a-InGaZnO (In:Ga:Zn = 5:1:3), O atom (neighbours Ga at 1.88 Å (which has 3 O), In at 2.05 Å (5 O), In at 2.18 Å (6 O); 2.96 Å from the defect) at an O vacancy (charge 0; the missing O was bonded to 1 In, 1 Ga and 1 Zn; nearest metals Ga at 1.4 Å, Zn at 1.6 Å, In at 2.1 Å, Zn at 3.3 Å and Zn at 3.4 Å), smeared by 1 eV, energy axis anchored to the peak position measured for ZnO by LAK with a full core hole on r2SCAN geometries (remark: such values missed their lab check; a learned potential made the glass) => leading-edge position of the O K-edge XAS at σ_abs = 0.25 Mb 531.73 eV, O K-edge absorption centroid position in the 528–548 eV window 538.17 eV, oxygen K-edge absorption peak energy (1st of 3 peaks) 533.4 eV, position of the 2nd of 3 oxygen K-edge absorption peaks 536.9 eV, oxygen K-edge NEXAFS peak position (3rd peak out of 3) 543.7 eV
adsorbate-free Ag(111) surface, ordered monolayer of the alkyne C10H18 (R-C≡CH → RCC* + ½ H2, R = octyl), coverage 5.56 molecules nm⁻², 2 per surface cell by rev-vdW-DF2 (remark: this kind of calculation missed its lab check; such changes were mostly too negative) => WF shift vs. uncoated substrate -1.77 eV
slab of Pca2_1 ZrO2(001) in contact on both sides with the Ni face of short-circuited NiSi2(001) electrodes, 8 cation layers thick, fluorite-type NiSi2 strained to match the film, abrupt interfaces, single domain, polarization relative to cubic fluorite by r2SCAN+rVV10 (remark: this method missed its lab check; the electrode is strained by up to 5.8%; includes any change in the interface's bonding) => Φ_n(P away from electrode) − Φ_n(P toward electrode) -0.56 eV, screening length λ_eff -0.041 Å
bare iridium (111) substrate, band of the rock of CH2 bonded to C and Zn (mixed with the rock of CH3 bonded to C; one mode per cell) at the reacting site before the step ZnEt* → Zn* + Et* (earlier: ZnEt2 dissociates at its bond to Et), cell area 1.0 nm² by PBEsol (remark: such values missed their lab check in r2SCAN+rVV10) => harm. freq. 596 cm-1
ZrO2(-111) (monoclinic, hydroxylated, bridging OH at 4.5 nm⁻²), Ti atom (bonded to 4 Cl, and to 2 O of the surface) of intact adsorbed TiCl4, adsorption density 0.75 nm⁻² by PBEsol ΔSCF on r2SCAN+rVV10 geometries (remark: its lab check passed, but had no case like this; its calibration, in a metal, may not carry over; a bond of the surface opens; less sure, as electrons probably drifted into a level that the hole pulls down; less sure for a transition metal in a compound) => BE(Ti 2p3/2) relative to E_vac of the surface prior to adsorption (single-line experimental calibration) 462.33 eV
clean niobium (110) surface, reaction H2O → OH* + H* (dissociative adsorption), 1.23 nm² surface cell by transition-state theory on rev-vdW-DF2//r2SCAN+rVV10 (remark: r2SCAN+rVV10 missed its lab check on barriers) => log₁₀ of the first-order rate constant for reaction from the adsorbed state, in s⁻¹, at 100 °C 12.0, log₁₀ of the first-order rate constant for reaction from the adsorbed state, in s⁻¹, at 200 °C 12.1, log₁₀ of the first-order rate constant for reaction from the adsorbed state, in s⁻¹, at 300 °C 12.1, log₁₀ of the first-order rate constant for reaction from the adsorbed state, in s⁻¹, at 400 °C 12.2
β-gallium oxide in C2/m, magnesium–aluminum defect pair (Mg_Ga–Al_Ga), charge 0, spin 1/2, on the Ga site with 6 O at a mean 2.00 Å and the Ga site with 6 O at a mean 2.00 Å, about C1 symmetry, nucleus: O with 3 Ga at 1.84 to 1.96 Å, 3.05 Å from the atom with the most spin by r2SCAN on HSE06 geometries (remark: in a test radical the isotropic part was over 25% off the all-electron value) => ¹⁷O isotropic hyperfine coupling constant -6.06 MHz, uniaxial hyperfine constant b of the oxygen-17 nucleus (A∥ = a + 2b) -6.28 MHz
bixbyite indium oxide, molybdenum-for-indium substitution, In site of C2 symmetry, charge state +2, 1 unpaired electrons, carrier scattering excluded, 1×10^20 cm^-3 defects by PBEsol (partly with r2SCAN force constants) + T-matrix and Boltzmann transport (remark: the same calculation in r2SCAN missed its lab check on dopants that give free carriers; the defect's scattering is probably a little low; leaves out scattering by the defect's spin or reorientation; the force constants are rough; sensitive to a small gap between the defect's levels) => κ_L (300 K, defect IFC perturbation only) 11.3 W/(m·K)